Calculated properties

r2SCAN+rVV10 gives ZrO2 (polar orthorhombic Pca2₁) doped with Ca on 6.25% of the cation sublattice and charge-balanced by vacancies on 3.12% of O sites ((111) film at 0% biaxial strain, one quasi-random Zr30Ca2O62 cell, single domain, axis 1 the long one and 3 along the polarization as counted from fluorite) (remark: not checked against measurements; the polar phase is strongly distorted) an elastic constant C11 of 324 GPa, an elastic constant C22 of 408 GPa, an elastic constant C33 of 402 GPa, an elastic constant C23 of 134 GPa, an elastic constant C13 of 107 GPa and an elastic constant C12 of 130 GPa.
HSE06 gives polar orthorhombic (Pca21) HfO2 with Al on 3.12% of the cation sites and P on 3.12% of the cation sites (stress-free, one quasi-random Hf30AlPO64 cell, single domain, axis 1 the long one and 3 along the polarization as counted from fluorite) (remark: not checked against measurements; a more distorted form of the stress-free polar phase is lower) an elastic constant C11 of 281 GPa, an elastic constant C22 of 371 GPa, an elastic constant C33 of 377 GPa, an elastic constant C23 of 126 GPa, an elastic constant C13 of 81 GPa and an elastic constant C12 of 106 GPa.
HSE06 predicts that wurtzite GaN co-doped with Be (4.17% of cation sites) and Hf (4.17% of cation sites) (stress-free, one quasi-random Ga44Be2Hf2N48 cell, single domain) (remark: not checked against measurements) has an elastic constant C11 of 353 GPa, an elastic constant C12 of 132 GPa, an elastic constant C13 of 102 GPa, an elastic constant C33 of 377 GPa and an elastic constant C44 of 96 GPa.
LDA predicts that wurtzite-structure Zn0.67Mg0.33O with 4.17% cation-site occupancy by gallium and 2.08% charge-compensating metal-site vacancies (stress-free, one quasi-random Zn29Mg16Ga2O48 cell, single domain) (remark: not checked against measurements) has an elastic constant C11 of 204 GPa, an elastic constant C12 of 121 GPa, an elastic constant C13 of 106 GPa, an elastic constant C33 of 187 GPa and an elastic constant C44 of 41 GPa.
LDA gives polar orthorhombic (Pca21) HfO2 with Mg on 6.25% of the cation sites and compensating vacancies on 3.12% of the O sites ((001) film at -2% biaxial strain, one quasi-random Hf30Mg2O62 cell, single domain, axis 1 the long one and 3 along the polarization as counted from fluorite) (remark: not checked against measurements) an elastic constant C11 of 403 GPa, an elastic constant C22 of 412 GPa, an elastic constant C33 of 435 GPa, an elastic constant C23 of 161 GPa, an elastic constant C13 of 133 GPa and an elastic constant C12 of 202 GPa.
GGA-PBEsol gives hexagonal wurtzite ZnO with 8.33% anion-site S doping (stress-free, Zn48O44S4 cell, single domain) (remark: not checked against measurements) an elastic constant C11 of 191 GPa, an elastic constant C12 of 114 GPa, an elastic constant C13 of 102 GPa, an elastic constant C33 of 210 GPa and an elastic constant C44 of 35 GPa.
LDA predicts that polar orthorhombic (Pca21) ZrO2 with Ca on 6.25% of the cation sites and Mo on 6.25% of the cation sites (stress-free, one quasi-random Zr28Ca2Mo2O64 cell, single domain, axis 1 the long one and 3 along the polarization as counted from fluorite) (remark: not checked against measurements) has an elastic constant C11 of 362 GPa, an elastic constant C22 of 366 GPa, an elastic constant C33 of 349 GPa, an elastic constant C23 of 125 GPa, an elastic constant C13 of 117 GPa and an elastic constant C12 of 147 GPa.
r2SCAN+rVV10 gives polar orthorhombic (Pca21) Hf0.5Zr0.5O2 with Sc on 9.38% of the cation sites and V on 9.38% of the cation sites (stress-free, one quasi-random Hf13Zr13Sc3V3O64 cell, single domain, axis 1 the long one and 3 along the polarization as counted from fluorite) (remark: not checked against measurements) an elastic constant C11 of 285 GPa, an elastic constant C22 of 346 GPa, an elastic constant C33 of 347 GPa, an elastic constant C23 of 116 GPa, an elastic constant C13 of 70 GPa and an elastic constant C12 of 101 GPa.
GGA-PBEsol gives polar orthorhombic Hf0.5Zr0.5O2 (Pca2₁) with N on 3.12% of anion sites, charge-compensated by vacancies on 1.56% of O sites ((111) film at 0% biaxial strain, one quasi-random Hf16Zr16O61N2 cell, single domain, axis 1 the long one and 3 along the polarization as counted from fluorite) (remark: not checked against measurements) an elastic constant C11 of 375 GPa, an elastic constant C22 of 381 GPa, an elastic constant C33 of 384 GPa, an elastic constant C23 of 131 GPa, an elastic constant C13 of 117 GPa and an elastic constant C12 of 149 GPa.
GGA-PBEsol gives HfO2 (polar orthorhombic Pca2₁) doped with Ho on 18.8% of the cation sublattice and charge-balanced by vacancies on 4.69% of O sites (stress-free, one quasi-random Hf26Ho6O61 cell, single domain, axis 1 the long one and 3 along the polarization as counted from fluorite) (remark: not checked against measurements; the polar phase is strongly distorted) an elastic constant C11 of 329 GPa, an elastic constant C22 of 390 GPa, an elastic constant C33 of 390 GPa, an elastic constant C23 of 133 GPa, an elastic constant C13 of 113 GPa and an elastic constant C12 of 121 GPa.
LDA gives wurtzite GaN with Be on 4.17% of the cation sites and Si on 4.17% of the cation sites (stress-free, one quasi-random Ga44Be2Si2N48 cell, single domain) (remark: not checked against measurements) an elastic constant C11 of 371 GPa, an elastic constant C12 of 138 GPa, an elastic constant C13 of 100 GPa, an elastic constant C33 of 413 GPa and an elastic constant C44 of 99 GPa.
GGA-PBEsol gives polar orthorhombic (Pca21) HfO2 with Y on 6.25% of the cation sites and W on 3.12% of the cation sites (stress-free, one quasi-random Hf29Y2WO64 cell, single domain, axis 1 the long one and 3 along the polarization as counted from fluorite) (remark: not checked against measurements) an elastic constant C11 of 369 GPa, an elastic constant C22 of 384 GPa, an elastic constant C33 of 376 GPa, an elastic constant C23 of 127 GPa, an elastic constant C13 of 114 GPa and an elastic constant C12 of 144 GPa.